Computed values

formula	space group	system	method	result
NbZr3	Pmm2	keeping the HfZr3 lattice	HSE06 hybrid DFT	density of states N(E) averaged over approximately EF ± 0.2 eV 1.185 states/eV per atom; average band velocity magnitude at EF 3.910 10⁵ m/s
AuGeTe4	C2/m	-	HSE06 hybrid DFT	density of states N(E) averaged over approximately EF ± 0.2 eV 0.358 states/eV per atom; modulus of rigidity (Hill average) 16.90 GPa; aggregate Young's modulus Y (VRH) 44.71 GPa; Voigt-Reuss-Hill Poisson ratio ν_VRH 0.323; polycrystalline longitudinal elastic wave velocity vl 2.841 km s⁻¹; S-wave velocity of the polycrystalline material 1.453 km s⁻¹